Nb2W4Si5 [#72] by r²SCAN -> real part ε1 of the complex permittivity for 633 nm light 4.5, imaginary dielectric function ε2(633 nm) 20
Sc2Co3Ni [R-3m] by r²SCAN (remark: metallic, and in good metals electrons carry most of the heat) -> B/G ratio 2.30, longitudinal speed of sound 5.81 km s⁻¹, transverse sound velocity 3.05 km s⁻¹, mean sound velocity vm 3.41 km s⁻¹, Debye temperature TD 425 K, minimum lattice thermal conductivity 1.2 W/m-K
FrYbMnSe3 [Cmcm] by HSE06 -> calculated direct band gap 1.10 eV
LiSrPuBr6 [P-31c] by r2SCAN+rVV10 -> Pu atomic magnetic moment μ(Pu) 4.80 μB